compound, system, functional, remark, activation barrier (from the adsorbed state) [eV], transition-state energy (relative to the separated reactants) [eV], reaction energy (from the separated reactants to the adsorbed products) [eV], reaction energy (from the separated reactants to the separated products) [eV], "reaction energy (from the separated reactants to the separated products, with the surface annealed) [eV]", desorption energy of the gaseous product [eV]
"amorphous SiO2 with 4.1 OH per nm², carrying the product of O-H* + Mo(cht)(CO)3 → O-Mo(CO)3(cht·H)*", "reaction Mo(CO)3(cht·H)* + H2 → MoH(CO)3* + cht·H2, in-plane cell area 1.45 nm²", optB88-vdW//r²SCAN+rVV10, not checked against measurements; one patch of a glass that a learned potential made; the slab has a lower form, 1.19, 1.01, 0.16, 1.45, 1.13, 1.29